Simulation summary

hexagonal Pu3GeC (#194) by r²SCAN -> bare conduction-electron plasma energy Ep 1.24 eV, lowest bare plasma energy over all polarisations 0.55 eV, lowest bulk plasmon energy 14.30 eV, solar-weighted absorptance of an optically thick sample 50 %, daylight transmittance of a 10 nm film 25 %, hyperbolic spectral bandwidth Δ(ħω) 0.00 eV